We ran r2SCAN+rVV10 on Ce3SiS2 in Immm, #71 and found that its V/N is 25.7 Å3/atom.
When BaZnAsF in P4/nmm is calculated with DFT (r2SCAN), the V/N is 21.4 Å3/atom.
We ran DFT (r2SCAN) on ordered Mg1.5Cd1.5Ag in P-62m, #189 and found that its V/N is 20.0 Å3/atom.
We ran DFT (r2SCAN) on LaIrCu in Imma, #74 and found that its V/N is 18.3 Å3/atom.
When GdNi12B6 in R-3m, #166 is calculated with DFT (r2SCAN), the V/N is 9.9 Å3/atom.
We ran r2SCAN+rVV10 on HfMnAs in Pnma and found that its V/N is 15.8 Å3/atom.
We ran DFT (r2SCAN) on CsHgHF6 in Cm, #8 and found that its V/N is 16.4 Å3/atom.
We ran r2SCAN+rVV10 on Sc4AsSe3 in Pmmm and found that its V/N is 20.2 Å3/atom.